Formula & System & Method & Remark & Result \\
\hline
Ga + Lu system (two neutral atoms in free space) & spin treatment: unrestricted, state: lowest found & scalar-relativistic r2SCAN & - & net number of unpaired spins (0.4 Å apart) 2; net number of unpaired spins (0.45 Å apart) 2; net number of unpaired spins (0.5 Å apart) 2; net number of unpaired spins (0.6 Å apart) 4; net number of unpaired spins (0.7 Å apart) 4; net number of unpaired spins (0.8 Å apart) 4 \\
Si in place of one Rh atom 4.0 Å below the Rh(110) surface & - & rev-vdW-DF2 & this method missed its lab check on pure metals & substitution energy (Si taken from solid Si, Rh returned to solid Rh) -1.36 eV; segregation energy (from the like site 5.2 Å deep, negative if this site is favored) -0.04 eV \\